First-principles data

MgTiN2(10-10) surface (space group No. 166), 3.5 Å film
functional: N12-SX
remark: doubtful: it includes the strain energy of another functional's geometry
γ_surf: 2.44 J m⁻²

WCr2 (space group I4/mmm), (001) surface, 8.8 Å film
functional: PET-OMat-S (machine-learned potential)
γ_surf: 3.13 J m⁻²

Au5Ag6Cu(001) surface (space group No. 71), 12.0 Å film
functional: EAM (force field)
γ_surf: 1.09 J m⁻²

delafossite CuAlO2 (space group R-3m), (11-20) surface, 5.7 Å film
functional: r2SCAN+D3(BJ)
γ_surf: 1.73 J m⁻²

HfSe(100) surface (space group No. 109), 10.6 Å film
functional: r2SCAN+rVV10
γ_surf: 1.66 J m⁻²

MgSi2O5(001) surface (space group No. 63), 9.6 Å film
functional: MS0
remark: doubtful: it includes the strain energy of another functional's geometry
γ_surf: 0.88 J m⁻²

BeCu2Br4(100) surface (space group No. 121), 5.6 Å film
functional: DFT (LDA)
remark: doubtful: it includes the strain energy of another functional's geometry
γ_surf: 0.20 J m⁻²

Pt2Cu3Al2 (space group R3m), (11-20) surface, 5.5 Å film
functional: DFT-HSE06
remark: doubtful: it includes the strain energy of another functional's geometry
γ_surf: 1.46 J m⁻²

Ti3Cu4Al2 (space group P-3m1), (11-20) surface, 8.5 Å film
functional: DFT-r2SCAN
γ_surf: 1.83 J m⁻²

RuCo2Cu (space group I-4m2), (100) surface, 3.5 Å film
functional: rMS-RPBEl
remark: doubtful: it includes the strain energy of another functional's geometry
γ_surf: 2.21 J m⁻²

YPt2Al(10-10) surface (space group No. 194), 11.2 Å film
functional: DFT-r2SCAN
γ_surf: 1.94 J m⁻²

KRhTe2(10-10) surface (space group No. 164), 7.1 Å film
functional: r2SCAN+D3(BJ)
γ_surf: 0.64 J m⁻²

Sr3AgIn(001) surface (space group No. 63), 8.5 Å film
functional: DFT-HSE06
remark: doubtful: it includes the strain energy of another functional's geometry
γ_surf: 0.48 J m⁻²

Y6CSe3S2(010) surface (space group No. 12), 17.4 Å film
functional: DFT-PBEsol
γ_surf: 1.02 J m⁻²

fcc Co(111) surface, 8.0 Å film
functional: PBEsol+SOC
γ_surf: 2.41 J m⁻²
lab value: Co (Fm-3m): mean surface energy 2.282 J/m² (high temperature, near melting point)

Y2Sc2CSb2(100) surface (space group No. 139), 11.1 Å film
functional: DFT-r2SCAN
γ_surf: 1.12 J m⁻²

CaZnSn(110) surface (space group No. 216), 4.7 Å film
functional: r2SCAN+D3(BJ)-ATM
γ_surf: 0.94 J m⁻²

Zr2PtSi2Ge(100) surface (space group No. 31), 6.0 Å film
functional: r2SCAN+SOC
remark: doubtful: it includes the strain energy of another functional's geometry
γ_surf: 1.59 J m⁻²

PtNi5(110) surface (space group No. 123), 3.6 Å film
functional: DFT-HSE06
remark: doubtful: it includes the strain energy of another functional's geometry
γ_surf: 1.62 J m⁻²

NbSiSb(100) surface (space group No. 129), 3.6 Å film
functional: AM05
remark: doubtful: it includes the strain energy of another functional's geometry
γ_surf: 1.80 J m⁻²

Rh5Pt3(110) surface (space group No. 123), 9.6 Å film
functional: HSEsol
remark: doubtful: it includes the strain energy of another functional's geometry
γ_surf: 2.72 J m⁻²

MnFe5Co2(010) surface (space group No. 35), 9.9 Å film
functional: MEAM (force field)
γ_surf: 2.17 J m⁻²

BaMg2P2O8(10-11) surface (space group No. 147), 4.0 Å film
functional: DFT-PBEsol
γ_surf: 0.49 J m⁻²

Zr3Co2Ga4(110) surface (space group No. 12), 14.9 Å film
functional: r2SCAN+rVV10
remark: doubtful: it includes the strain energy of another functional's geometry
γ_surf: 2.15 J m⁻²